Computed values

Y3ScCu4Si4 in C2/m; r2SCAN; avg. distance from Y to its 12 NNs: 3.025 Å; avg. distance from Sc to its 12 NNs: 2.950 Å